r2SCAN+U predicts that monoclinic K2CoCl4F2 (space group C2/m, monoclinic) has an atomic volume of 22.4 Å³/atom.

DFT (r2SCAN) gives BaVTeO6 (space group P-31c) an average Bader charge of Ba of 1.72 e, an average Bader charge of V of 2.20 e, an average Bader charge of Te of 3.37 e and an average Bader charge of O of -1.22 e.